PBEsol gives trigonal KCrOsO6 (potassium chromium osmium oxide) in No. 149 (remark: not the ground state) a magnetic moment of 0.23 μ_B/atom. PET-OMat-S (machine-learned potential) predicts that a zirconium-on-scandium substitution in trigonal ScNi2P2 (scandium nickel phosphide) in No. 164 (1/6 substitution) has a substitution energy E_sub of -0.06 eV. HISS gives hexagonal Ti4AlSnC2 (titanium aluminum tin carbide) in No. 187 an electronic DOS in a window of about ±0.4 eV centered on the Fermi energy of 0.310 states/eV per atom. r2SCAN predicts that the (110) facet of orthorhombic Fr2Pd3Te4 (francium palladium telluride) in No. 69 (d_slab = 8.9 Å) has a surface energy of 0.56 J m-2. r2SCAN gives the (010) facet of monoclinic CsHgFCl2 in No. 11 (d_slab = 4.5 Å) (remark: doubtful: the cells may differ in a second way, such as a distortion that only some of them made, so their differences needn't come from the stated change) a CBM depth below vacuum of 2.85 eV. mBEEF predicts that the (100) facet of orthorhombic Cu2GeSe2Te in No. 44 (d_slab = 8.1 Å) (remark: doubtful: it includes the strain energy of another functional's geometry) has a surface energy of 0.27 J m-2. HSE06 predicts that the (11-20) facet of rhombohedral ordered Ba0.5Sr0.5Te in No. 160 (d_slab = 11.7 Å) has a surface energy of 0.51 J m-2. GFN1-xTB (tight binding) predicts that TiMo2TaS8 in P-6m2 (remark: doubtful: it relaxed to a cell whose proportions differ from the given one's by over 8%) has a B_0 of 56 GPa. HSE06 predicts that a (100)-cut slab of intermetallic RuRh4Pt4 (approximately 8 Å thick, indexed in the ordered unit cell, with Ni on the outermost Pt sites) has a calculated band gap of 0.00 eV. PBEsol predicts that a neutral missing platinum atom (site 1 of 4) in monoclinic VMoPt4Si6 (vanadium molybdenum platinum silicide) in No. 6 (cell size N_atoms = 24) has an electronic DOS in a window of about ±0.4 eV centered on the Fermi energy of 0.284 states/eV per atom. PBEsol predicts that monoclinic ordered In0.5Al0.5P0.5Sb0.5 in No. 9 has a B_0 of 61 GPa. r2SCAN predicts that a two-dimensional structure of monoclinic Y2OBr2 in No. 12 (number of layers: 1) has an ionization energy of 4.33 eV. r2SCAN+D3(BJ) gives a neutral Mg vacancy (site 4 of 5) in anti-B-sesquioxide-type Mg3N2 in C2/m (45-atom cell) a net spin magnetic moment per cell of 2 μ_B and a largest local magnetic moment (spin contribution) of 0.357 μ_B. LDA gives trigonal palladium ditelluride in No. 164 an electronic DOS in a window of about ±0.4 eV centered on the Fermi energy of 0.497 states/eV per atom. r2SCAN predicts that a neutral Te interstitial in Y8Ge5Te in I-4 (28-atom cell, from the pure elements) has a formation energy of 0.71 eV. r2SCAN predicts that tetragonal intermetallic WMo2Co2 in No. 107 has a magnetic moment of 0.41 μ_B/atom. PBEsol gives the (11-20) facet of hexagonal intermetallic HfAuAl in No. 194 (d_slab = 6.7 Å) an electronic DOS in a window of about ±0.2 eV centered on the Fermi energy of 0.881 states/eV per atom. HSE06 gives orthorhombic ScAgSe2 (scandium silver selenide) in No. 19 a volume per atom of 22.4 Å³ per atom. r2SCAN predicts that a gold-on-silver substitution in monoclinic intermetallic Ag4Al in No. 12 (1/24 substitution) has an electronic DOS in a window of about ±0.4 eV centered on the Fermi energy of 0.269 states/eV per atom. r2SCAN gives Ba4Se3Te in I4/mmm an elastic constant C44 of 15.10 GPa, a Voigt-Reuss-Hill Poisson ratio ν_VRH of 0.253, an isotropic aggregate V_P of 3.628 km/s, an isotropic aggregate V_S of 2.086 km/s and an elastic-constant Debye temperature T_D of 204.1 K. AM05 gives tetragonal LaZnAl2Si (lanthanum zinc aluminum silicide) in No. 107 an electronic DOS in a window of about ±0.4 eV centered on the Fermi energy of 0.454 states/eV per atom. PBEsol gives the (11-20) facet of trigonal BaIrPdO6 (barium iridium palladium oxide) in No. 149 (d_slab = 5.2 Å) (remark: doubtful) a largest local magnetic moment (spin contribution) of 0.099 μ_B. r2SCAN predicts that the (100) surface of Y3GaSi3 in Imm2 (9.7 Å film) has an E_vac − E_F of 3.73 eV. vdW-DF2 gives the (010) facet of monoclinic Na4GaI5 (sodium gallium iodide) in No. 12 (d_slab = 9.1 Å) a CBM depth below vacuum of 2.30 eV.